According to DFT-LDA, PtGeSe [P213] (remark: doubtful: it includes the strain energy of another functional's geometry) has an E_form of -0.59 eV atom⁻¹.
According to r²SCAN, orthorhombic SrIrO3 [Cmcm] has an E_form of -1.85 eV atom⁻¹.
At the rVV10 level, CdI2-type SiS2 shows an E_form of -0.62 eV atom⁻¹. Measurements on SiS2 (Ibam) find a formation enthalpy of -250.6 kJ/mol (298 K).
At the GGA-PBEsol level, orthorhombic Cu4SnGeS2Te4 [Pmm2] (1/1 superlattice) shows an E_form of -0.15 eV atom⁻¹.
At the SevenNet-0+D3(BJ) (machine-learned potential) level, Sr2Ag2Bi2Se3S3 [P-1] (2 + 2 superlattice) shows an E_form of -0.93 eV atom⁻¹.
At the GGA-PBEsol level, BaSrIn2Sn2H2 [Pm] (1 + 1 superlattice) shows an E_form of -0.47 eV atom⁻¹.
At the HSE level, tetragonal Fe2CoPdNi4 [P4/mmm] (1/1 superlattice) (remark: doubtful: it includes the strain energy of another functional's geometry) shows an E_form of -0.22 eV atom⁻¹.
At the GGA-PBEsol level, hexagonal ScNbCN [P-6m2] (2/2 superlattice) shows an E_form of -1.20 eV atom⁻¹.
According to HSE, CuGeAsTe [R3m] (remark: doubtful: it includes the strain energy of another functional's geometry) has an E_form of -0.09 eV atom⁻¹.
At the r²SCAN level, triclinic Co2V2Se3S3 [P-1] (2/2 superlattice) shows an E_form of -0.70 eV atom⁻¹.
At the GGA-PBEsol level, monoclinic Mo2Fe3Co2Ni3 [Pc] (2/2 superlattice) shows an E_form of 0.01 eV atom⁻¹.
According to HSE, cubic W3Sn [Pm-3n] has an E_form of 0.40 eV atom⁻¹.